Ru2CoHf3B3 in Amm2; DFT-PBEsol; enthalpy of mixing ΔH_mix from the P-62m end members HfRuB and HfCoB: 6.190 meV per atom